Calculations on an O atom (bonded to 1 In, 1 Ga and 1 Zn at 1.92 to 2.05 Å) in amorphous In-Ga-Zn oxide (In:Ga:Zn = 1:2:1) (defect-free, quenched sample 3) with r2SCAN meta-GGA (remark: such values missed their lab check; a learned potential made the glass) yield a ¹⁷O quadrupole coupling constant (C_Q) of 4.05 MHz and an asymmetry η_Q of the quadrupole coupling tensor of 0.45.
Calculations on an O atom (of a hydroxyl; neighbours Ga at 1.94 Å (which has 5 O), In at 2.09 Å (5 O); H at 0.987 Å; 0.99 Å from the defect) at interstitial H (charge +1; as a hydroxyl; nearest metals Ga at 2.4 Å, Ga at 2.6 Å, In at 2.6 Å, Ga at 2.8 Å and Ga at 2.9 Å) in a-InGaZnO (In:Ga:Zn = 1:4:1) with LAK on r²SCAN geometries (remark: such values missed their lab check; a learned potential made the glass; includes a lasting rearrangement of the glass) yield a ¹⁷O quadrupole coupling constant (C_Q) of 6.39 MHz and an asymmetry η_Q of the quadrupole coupling tensor of 0.41.
Calculations on an O atom (bonded to 2 In and 2 Zn; 3.80 Å from the defect) at an O vacancy holding one H (charge +1; as H on metal; the missing O was bonded to 2 In and 1 Zn; nearest metals Zn at 1.9 Å, In at 1.9 Å, In at 2.1 Å, Zn at 3.4 Å and Zn at 3.5 Å) in amorphous oxide of In and Zn in the atomic ratio 1:1 with HSE06 on r²SCAN geometries (remark: such values missed their lab check; a learned potential made the glass) yield a ¹⁷O quadrupole coupling constant (C_Q) of -2.43 MHz.
Calculations on an O atom (bonded to 1 In and 1 Ga at 1.77 to 1.98 Å) in amorphous InGaZnO4 of low density (4.75 g/cm³) (defect-free, quenched sample 4) with HSE06 on r²SCAN geometries (remark: such values missed their lab check; a learned potential made the glass) yield a ¹⁷O quadrupole coupling constant (C_Q) of -6.44 MHz.